First-principles data

We ran optPBE-vdW on SrAl2Ga2S7 [P-1] (remark: doubtful: it includes the strain energy of another functional's geometry) and found that its mixing energy relative to SrGa<sub>4</sub>S<sub>7</sub> and SrAl<sub>4</sub>S<sub>7</sub> in the C2/c structure is 2.145 meV/atom.